monoclinic Bi₆CoO₁₆S₂ (C2, monoclinic) by r2SCAN+U -> site moments (Co) 2.51 μB
NaCuSnS3 (P21/m) by r2SCAN shifted to the HSE06 gap -> calculated onset above band gap 0.01 eV, onset of direct absorption at 10 per μm 2.06 eV, efficiency of an ideal solar cell 0.5 μm thick by direct absorption 26.3 %